Calculated properties

r2SCAN predicts that an O vacancy decorated with NH near the interface of amorphous Al$_{2}$O$_{3}$ on amorphous InGaZnO$_{4}$ (depth in a-Al$_{2}$O$_{3}$ = 0.4 Å, relative to interface 2) (remark: one site in one model; shallow levels aren't counted; the passivant doesn't stay bonded at the defect; a charge that is stable in HSE06 wasn't tried in r2SCAN) has an equilibrium charge state for E$_{F}$ = E$_{VBM}$ of a-InGaZnO$_{4}$ of 1 e and a thermodynamically stable charge state for E$_{F}$ at the a-InGaZnO$_{4}$ CBM of 0.00 e. HISS gives an O vacancy with added NH near the interface of amorphous SiO2 on amorphous InGaZnO4 (model 2) (3.2 Å into the amorphous InGaZnO4 from interface 1) (remark: one site in one model; shallow levels aren't counted; the passivant doesn't stay bonded at the defect; includes a wider rearrangement of the stack) an equilibrium charge state for E$_{F}$ = E$_{VBM}$ of a-InGaZnO$_{4}$ of 2 e and a thermodynamically stable charge state for E$_{F}$ at the a-InGaZnO$_{4}$ CBM of 0.00 e.